According to transition-state theory on rev-vdW-DF2//r2SCAN+rVV10, bis(tert-butylimido)bis(dimethylamido)molybdenum adsorbed on a full inhibitor layer of butylphosphonic acid (bound by BuPO3H2 + OH* → PC4H10O3* + H2O; 3.4 per nm²), less one molecule per cell, on amorphous SiO2 with 4.1 OH per nm² (1.45 nm² cell, gas at 10 Pa) (remark: not checked against measurements; one patch of a glass that a learned potential made; the slab has a lower form; with estimated vibrations) has a log10 of the equilibrium fractional coverage by the intact molecule, ignoring reactions (250 °C) of -7.4.